RPBE run on LaIr4In6 (P-6m2), slab: large (remark: +0.01 eV and −0.24 eV on other faces) finished: adsorption energy of O by RPBE = -1.41 eV
RPBE run on HfNb2C2 (Immm), (103)-oriented surface finished: adsorption energy of O by RPBE = -2.466 eV
RPBE run on YCuIn (P-62m), (11-21)-oriented surface finished: adsorption energy of O by RPBE = -2.18 eV, adsorption energy of CO by RPBE = -1.28 eV, adsorption energy of O less that of CO by RPBE = -0.90 eV
RPBE run on Fe5Co4 (I4/mmm), (110)-oriented surface, slab: large finished: adsorption energy of O by RPBE = -0.416 eV